Simulation summary

With r²SCAN+rVV10//rev-vdW-DF2, we obtain for MoO2F(ads) → MoOF(ads) + O(ads) on the Mo(110) surface (remark: this method puts whole depositions too far uphill) a reaction energy (each species adsorbed separately) of -0.43 eV. With rev-vdW-DF2, we obtain for the reaction CH3C(C)C(C)CH2* → CH3C(C)C(C)CH* + H* on Ru(10-11) (remark: not checked against measurements) a reaction energy (each species adsorbed separately) of 0.01 eV.